First-principles data

clean Ru(0001) vs. amorphous HfO$_2$ with 6.7 OH/nm², initial uptake of HfCl4 after the inhibitor diethyl disulfide (100 Pa; a layer with a one-molecule gap in each cell wherever it stays), P$_{prec}$ = 10 Pa by transition-state theory on r2SCAN+rVV10 (no better than guessing on published processes) (remark: this method missed its lab check on sticking probabilities; first steps on ideal surfaces, not a film's selectivity; one patch of a glass that a learned potential made; this approach missed its lab check on selectivity; uptake on HfO2 may be too high; uptake on Ru(0001) is rough) → log10 of the Ru(0001)/HfO$_2$ uptake rate ratio at 150 °C 0.0, log10 of the Ru(0001)/HfO$_2$ uptake rate ratio at 250 °C 0.0, log10 of the Ru(0001)/HfO$_2$ uptake rate ratio at 350 °C 0.0